When C15 LuCo$_2$ (nonmagnetic calculation) is calculated with r²SCAN, the mass per unit volume is 11.61 g/cc, the cohesive energy is 4.59 eV per atom and the density of states at the Fermi level is 0.984 per eV per atom.

We ran r²SCAN on Zn$_7$O$_6$S [C2, #5] and found that its bulk modulus B is 135 GPa.

When CuAu-ordered InGaP2 [P-4m2] (temperature: 300) is calculated with r2SCAN+rVV10, the lattice thermal conductivity along the most conductive direction at room temperature (BTE, r2SCAN) is 62.07 W m⁻¹ K⁻¹, the average lattice thermal conductivity κ$_L$ at room temperature without isotope scattering (Boltzmann transport equation, r2SCAN) is 60.50 W m⁻¹ K⁻¹, the proportion of heat-carrying phonon scattering due to four-phonon interactions in an r2SCAN BTE calculation at room temperature is 26.5 %, the mean free path above which phonons carry half of the heat at room temperature (Boltzmann transport, r²SCAN) is 450.2 nm, the r2SCAN phonon thermal conductivity in the a direction at room temperature from Boltzmann transport theory is 62.07 W m⁻¹ K⁻¹ and the lattice contribution to the thermal conductivity along b at room temperature (Boltzmann transport, r2SCAN meta-GGA) is 62.07 W m⁻¹ K⁻¹.

Experiment gives MgSe (F-43m) a band gap of 4.0 eV (zincblende). We ran DD-r2SCANH with spin-orbit coupling on zinc-blende MgSe [F-43m, #216] and found that its calculated E$_g$ is 4.48 eV.

We ran HSE on Pd$_3$SnO$_8$ [P2/m, #10] and found that its calculated E$_g$ is 2.09 eV.

When Sr$_4$ONH$_2$ [R-3m, #166] is calculated with r2SCAN+rVV10, the modulus of elasticity in shear is 11 GPa and the Young's modulus of elasticity is 30 GPa.

Experimentally, Ag2HgGeS4 (orthorhombic) has a density of 5.629 g/cm³ (X-ray density). We ran r²SCAN on Ag$_2$HgGeS$_4$ [I-4, #82] and found that its mass per unit volume is 5.52 g/cc, its energy above the lowest-energy combination of other phases is -4 meV atom⁻¹ and its cohesive energy is 3.03 eV per atom.

When the (101) surface of MoSi2 [Pnma] is calculated with r²SCAN, the surface energy σ is 2.37 J/m².

When Hf$_2$Zr$_2$Os$_2$PdPtSb$_4$ [C2, #5] is calculated with r²SCAN, the total magnetic moment per atom is 0.00 μB per atom.

We ran HSE on MgAl4SiP6 [C222] (temperature: 300) and found that its lattice thermal conductivity along the most conductive direction at room temperature from the Boltzmann transport equation with HSE06 is 51.74 W m⁻¹ K⁻¹, its Tr(κ$_L$)/3 of the isotope-pure crystal at room temperature from the phonon Boltzmann equation with HSE06 is 49.33 W m⁻¹ K⁻¹, its four-phonon scattering rate normalized to the total rate for heat-carrying phonons at room temperature (BTE at the HSE06 level) is 7.0 %, its thermal-conductivity-weighted median phonon mean free path at room temperature from HSE06 BTE calculations is 299.8 nm, its a-axis lattice thermal conductivity at room temperature (BTE, HSE06) is 42.56 W m⁻¹ K⁻¹ and its κ$_{ph}$,b (300 K, HSE06 BTE) is 51.71 W m⁻¹ K⁻¹.

We ran r2SCAN+rVV10 on Ba$_3$PdO$_4$ [Cmcm, #63] and found that its ΔH$_f$ is -2.31 eV per atom.

When CdSc$_2$O$_4$ [Pnma, #62] is calculated with an independent-particle absorption spectrum (r2SCAN, shifted to HSE06's gap), the photon energy at which the absorption coefficient reaches 1 μm⁻¹ is 4.48 eV, the Δn(ω→0) in the IPA is 0.053, the spread in the absorption edge across light polarizations is 0.12 eV, the static refractive index in the independent-particle approximation is 2.09, the electronic contribution to the relative permittivity at the independent-particle level is 4.36 and the abs. coeff. (589 nm) is 0.00 per μm.

We ran the bands' velocities (r2SCAN, with PBEsol's spin-orbit correction) on Ni$_3$PtZn$_4$ [P4/mmm, #123] (spin-orbit: if heavy) and found that its r2SCAN plasma energy including any spin-orbit correction is 5.92 eV.

We ran r²SCAN on ScSi [I4$_1$/amd, #141] and found that its modulus of elasticity in shear is 73 GPa and its Young's modulus of elasticity is 179 GPa.

When Sn$_5$Te$_3$SeS [R3m, #160] is calculated with HSE (remark: without spin-orbit coupling), the calculated E$_g$ is 0.12 eV.

When Ca2AgO3 [Immm] is calculated with r²SCAN, the bulk modulus B is 111 GPa.

We ran HSE on PdPtS$_2$ [P4$_2$/m, #84] and found that its calculated E$_g$ (direct) is 0.86 eV.

When BaMgZn$_{12}$ [Fm-3c, #226] is calculated with r²SCAN, the cell volume per atom is 16.6 A^3/atom.

We ran r2SCAN+rVV10 on SiI$_2$ [P-3m1, #164] and found that its ΔH$_f$ is -0.04 eV per atom.

When MoO$_3$ [R3, #146] (gap: G0W0) is calculated with the Bethe-Salpeter equation (on r2SCAN's bands, from G0W0's gap), the calculated first bright exciton energy (based on the G0W0 gap) is 3.55 eV.

When rhombohedral YOF [R-3m] is calculated with Boltzmann equation in the hybrid HSE06, the off-diagonal share of the phonon thermal conductivity at room temperature calculated with HSE06 is 6.00 %, the lattice thermal conductivity anisotropy ratio κ$_{max}$/κ$_{min}$ at room temperature (BTE, HSE06) is 1.53, the lattice contribution to the thermal conductivity at room temperature, minimized over direction (Boltzmann equation, HSE06 hybrid functional) is 4.61 W m⁻¹ K⁻¹, the mean relative phonon linewidth at room temperature (HSE06) is 3.1 % and the average κ$_L$ at room temperature (HSE06, BTE) is 6.23 W m⁻¹ K⁻¹.

When Ag$_2$Sc$_3$AsTe$_4$ [R-3m, #166] is calculated with r2SCAN+rVV10, the ΔH$_f$ is -1.04 eV per atom.

We ran r²SCAN on ZnAl$_2$Te$_4$(101) surface [Pc, #7] and found that its surface energy σ is 0.40 J/m².

When Fe5B6 [Cmmm] is calculated with r²SCAN, the total magnetic moment per atom is 0.83 μB per atom.

When the (001) surface of Ca4YAsS4 [Immm] is calculated with r2SCAN+rVV10, the surface energy σ is 0.70 J/m².

We ran HSE06, with r2SCAN's spin-orbit correction on InP (wavelength: 670, thickness: 2000, diameter: 20, bias: 3, gap: HSE06, bands: semilocal) and found that its calculated energy gap of the photodiode's absorbing layer is 1.33 eV.

When Sc2Ti3N4 [Immm] (spin-orbit: if heavy) is calculated with phonons alone in r2SCAN, at 300 K, the r2SCAN electron-phonon resistivity at room temperature, SOC-corrected where applicable is 44.56 micro-ohm cm and the r2SCAN electron mean free path at room temperature, including any spin-orbit correction is 4.7 nm.

We ran HSE on LiSm$_3$SiSe$_4$S$_3$ [P6$_3$, #173] and found that its mass per unit volume is 5.53 g/cc and its energy above the lowest-energy combination of other phases is -24 meV atom⁻¹.

We ran r²SCAN on Hf$_3$In$_2$P$_2$(0001) surface [R-3m, #166] and found that its WF is 3.94 eV.

When Ra$_2$BaNb$_2$O$_8$ [C2/c, #15] is calculated with r²SCAN, the calculated E$_g$ is 4.98 eV.

When Cs$_4$Li$_3$Fe$_2$Cr$_3$O$_{16}$ [P3, #143] is calculated with r2SCAN+U, the largest atom-resolved magnetic moment is 3.62 μB, the μ_0M_s is 0.02 T and the energy change from FM to the most stable non-FM ordering is -253 meV per magnetic atom.

When CsCo$_2$As$_2$ [I4/mmm, #139] is calculated with r²SCAN, the ΔH$_f$ is -0.38 eV per atom.